DFT results

crystal & theory & magnetic moment per atom [μB per atom] \\
\hline
CaFe2O4-type CaCo$_2$O$_4$ & DFT-r2SCAN & 0.00 \\